Calculations on IrRuF6 (R-3) with DFT (r2SCAN) yield a bulk modulus B_0 of 60 GPa. With DFT (r2SCAN), we obtain for Ag3Pd4Te (I4/mmm) an electric field gradient V_zz at Pd of 3.48 ×10²¹ V/m², a (V_xx − V_yy)/V_zz at the Pd site of 0.37, a magnitude of e²qQ/h at the Pd site of 55.5 MHz, a frequency of the uppermost Pd NQR line of 16.2 MHz, an electric field gradient V_zz at Te of 2.79 ×10²¹ V/m² and a (V_xx − V_yy)/V_zz at the Te site of 0.00. With r2SCAN shifted to the HSE06 gap, we obtain for NpBaRb2O5 (Immm) a n (E ∥ a, λ = 589 nm) of 1.86, a RI at 589 nm (along b) of 1.91 and an index of refraction for c-polarized light (589 nm) of 1.86. Calculations on the 155Gd Mössbauer resonance in MoGdSr2O6 (P2_1/c) with DFT (r2SCAN) yield a gadolinium isomer shift δ_IS (rel. to source in SmPd3 matrix) of 0.45 mm/s, a Gd quadrupole coupling constant of 3.36 mm/s, an electric field gradient V_zz at Gd of 7.64 ×10²¹ V/m² and a (V_xx − V_yy)/V_zz at the Gd site of 0.52.